Simulation summary

Formula, Space group, System, Method, Young's modulus (at small strain) [GPa]
TaC, Fm-3m, "in tension along [110], other stresses relaxed", DFT-r2SCAN, 531